| Crystal | System | Method | Remark | Result |
|---|---|---|---|---|
| gas-phase reaction TaCl5(PH3) → TaCl5 + PH3 | - | ωB97M(2)//PBE0-D3(BJ) | not checked against measurements | bond dissociation energy at 298 K (as an enthalpy) 64.6 kJ mol⁻¹ |
| the gas-phase reaction ZrCl(NMe2)3 → ZrCl(NMe2)2 + NMe2 | - | r2SCAN-D4//PBE0-D3(BJ) | not checked against measurements | bond dissociation energy at 298 K (as an enthalpy) 352.9 kJ mol⁻¹ |
| gas-phase reaction InI2 → InI + I | - | PBE0-D3(BJ) | not checked against measurements | bond dissociation energy at 298 K (as an enthalpy) 107.3 kJ mol⁻¹; reaction entropy ΔS_r (298 K, 1 bar) 101 J/(mol K) |
| gas-phase reaction InCl2(acac) → InCl2 + acac | acac: acetylacetonato | ωB97M(2)//PBE0-D3(BJ) | not checked against measurements | bond dissociation energy at 298 K (as an enthalpy) 373.2 kJ mol⁻¹ |